Computed values

alpha-Al2O3 (space group R-3c), Ca on Al's site next to Ge on Al's site, in its lowest form at each charge by HSE06 (remark: the supercell may bias an open shell's anisotropy; not checked against measurements) => formation enthalpy change ΔHf of the defect (q = +1, EF = E_VBM) at -1.5% hydrostatic volumetric strain 332 meV, formation enthalpy change ΔHf of the defect (q = +1, EF = E_VBM) at +1.5% hydrostatic volumetric strain -326 meV, E_form(ε_biax = -2%) − E_form(ε_biax = 0), (001) plane, q = +1, EF = EV 833 meV, E_form(ε_biax = +2%) − E_form(ε_biax = 0), (001) plane, q = +1, EF = EV -600 meV, ΔE_form (-1% strain, uniaxial stress ∥ [100], q = +1, EF at VBM, most stable orientation) 124 meV, ΔE_form (+1% strain, uniaxial stress ∥ [100], q = +1, EF at VBM, most stable orientation) -138 meV
hexagonal gallium mononitride, beryllium–manganese defect pair (Beᵢ–Mn_{Ga}), most stable geometry for each charge state by HSE06 (remark: the pair may not be bound; not checked against measurements) => formation enthalpy change ΔHf of the defect (q = +3, EF = E_VBM) at -1.5% hydrostatic volumetric strain 149 meV, formation enthalpy change ΔHf of the defect (q = +3, EF = E_VBM) at +1.5% hydrostatic volumetric strain -148 meV, E_form(ε_biax = -2%) − E_form(ε_biax = 0), (001) plane, q = +3, EF = EV 443 meV, ΔE_form (-1% strain, uniaxial stress ∥ [100], q = +3, EF at VBM, most stable orientation) 148 meV, ΔE_form (+1% strain, uniaxial stress ∥ [100], q = +3, EF at VBM, most stable orientation) 12 meV
monoclinic hafnium(IV) oxide, tantalum–silicon defect pair (TaHf–SiHf), most stable geometry for each charge state by HSE06 (remark: not checked against measurements) => formation enthalpy change ΔHf of the defect (q = +1, EF = E_VBM) at -1.5% hydrostatic volumetric strain -103 meV, formation enthalpy change ΔHf of the defect (q = +1, EF = E_VBM) at +1.5% hydrostatic volumetric strain 83 meV, E_form(ε_biax = -2%) − E_form(ε_biax = 0), (001) plane, q = +1, EF = EV -465 meV, E_form(ε_biax = +2%) − E_form(ε_biax = 0), (001) plane, q = +1, EF = EV 165 meV, formation energy change ΔE_form at the VBM for defect charge +1 (uniaxial stress ∥ [100], -1% strain) -32 meV, formation energy change ΔE_form at the VBM for defect charge +1 (uniaxial stress ∥ [100], +1% strain) 24 meV
hafnium zirconate (space group Pc), vacancy–tantalum defect pair (VZr–TaHf), ordered phase of the alloy, minimum-energy defect configuration at each q by HSE06 (remark: the supercell may bias an open shell's anisotropy; not checked against measurements) => formation enthalpy change ΔHf of the defect (q = -4, EF = E_VBM) at -1.5% hydrostatic volumetric strain 164 meV, formation enthalpy change ΔHf of the defect (q = -4, EF = E_VBM) at +1.5% hydrostatic volumetric strain -171 meV, E_form(ε_biax = -2%) − E_form(ε_biax = 0), (001) plane, q = -4, EF = EV 50 meV, E_form(ε_biax = +2%) − E_form(ε_biax = 0), (001) plane, q = -4, EF = EV -232 meV, formation energy change ΔE_form at the VBM for defect charge -4 (uniaxial stress ∥ [100], -1% strain) -69 meV, formation energy change ΔE_form at the VBM for defect charge -4 (uniaxial stress ∥ [100], +1% strain) 50 meV